compound, symmetry, case, functional, "calculated direct gap Eg,dir [eV]"
GaTeCl, "Pnnm, orthorhombic", "two-dimensional crystal, 3-layer slab", PBE0@PBE, 3.713